{"formula": "Y3Zn2Ga", "sg": "#12", "xc": "HSE", "D(E) averaged from about 0.4 eV below to about 0.4 eV above EF [states/eV per atom]": 0.560}
{"formula": "HgSnS2", "sg": "#123", "xc": "rVV10", "crystallographic density Dx [g/cm3]": 6.739, "average nearest-neighbor distance [angstrom]": 2.868, "lattice parameter along the a axis [angstrom]": 4.059, "c lattice constant [angstrom]": 5.735, "Hg-site bond length averaged over the 3 nearest neighbours [angstrom]": 2.868}
{"formula": "Zr2AgAl", "sg": "#25", "xc": "TM", "D(E) averaged from about 0.2 eV below to about 0.2 eV above EF [states/eV per atom]": 0.734, "mean Fermi velocity ⟨vF⟩ [10⁵ m/s]": 3.044}
{"formula": "V3Mo2Rh", "sg": "#123", "xc": "HSEsol+SOC", "D(E) averaged from about 0.2 eV below to about 0.2 eV above EF [states/eV per atom]": 0.455}
{"formula": "RbKPdBrCl3", "sg": "Pm", "xc": "PET-MAD-S 1.6 (machine-learned potential)", "compression modulus [GPa]": 14}
{"formula": "K2H2S", "sg": "#15", "xc": "DD-RSH-CAM", "computed Eg [eV]": 6.27}
{"formula": "BaCaCuGe", "sg": "#160", "xc": "PET-OMat-S (machine-learned potential)", "lowest ω_opt(Γ) (< 0 if imaginary) [cm^-1]": 60.75}
{"formula": "AlGaTe2", "sg": "#123", "xc": "HISS", "remark": "doubtful", "GaTe–AlTe mixing energy (Fm-3m endmembers as reference) [meV per atom]": -19.88}